DFT results

Crystal	Space group	System	Theory	Result
NaBeBi	P63/mmc	-	DFT (PBEsol)	lowest optical phonon at the zone centre (negative if imaginary) 37.19 cm⁻¹
MoInZn2	P4/mmm	-	PET-OMat-S (machine-learned potential)	lowest optical phonon at the zone centre (negative if imaginary) 18.55 cm⁻¹
Hg2Zn2SeTe3	P-4m2, No. 115	-	r2SCAN meta-GGA	lowest optical phonon at the zone centre (negative if imaginary) 13.09 cm⁻¹
Cd3In2GaAs3S3	Cm, No. 8	-	MACE-MPA-0 (machine-learned potential)	lowest optical phonon at the zone centre (negative if imaginary) 46.02 cm⁻¹
MgYScPt2	I-4m2, No. 119	-	r2SCAN meta-GGA	lowest optical phonon at the zone centre (negative if imaginary) 65.09 cm⁻¹
ZnIn2S2Se2	P1, No. 1	-	HSE06 hybrid DFT	lowest optical phonon at the zone centre (negative if imaginary) 75.10 cm⁻¹
Cu5Si	P-62m	-3% uniaxial strain along [11-20], other dimensions held	r2SCAN meta-GGA	lowest optical phonon at the zone centre (negative if imaginary) 112.3 cm⁻¹
Fe2BiSbO8	Immm, No. 71	-	r2SCAN meta-GGA	lowest optical phonon at the zone centre (negative if imaginary) 71.91 cm⁻¹
InGa2AlAs4	Pmm2, No. 25	+2.4% biaxial strain parallel to (100), zero out-of-plane strain	SevenNet-0 (machine-learned potential)	lowest optical phonon at the zone centre (negative if imaginary) 52.40 cm⁻¹
InSeS	P2_1/c, No. 14	-	DFT (PBEsol)	lowest optical phonon at the zone centre (negative if imaginary) 34.11 cm⁻¹; mean electronic relative permittivity 8.665; mean lattice thermal conductivity at 300 K 1.521 W/(m K); mean lattice thermal conductivity at 300 K with a single isotope of each element 1.526 W/(m K); long-wavelength refractive index (mean over directions) 2.944
RaAuSeF	P4/nmm, No. 129	-1.5% biaxial strain parallel to (110), zero out-of-plane strain	PET-MAD-S 1.6 (machine-learned potential)	lowest optical phonon at the zone centre (negative if imaginary) -46.79 cm⁻¹
Rb2Cu2HfS4	C222, No. 21	-	PET-MAD-S 1.6 (machine-learned potential)	lowest optical phonon at the zone centre (negative if imaginary) 50.60 cm⁻¹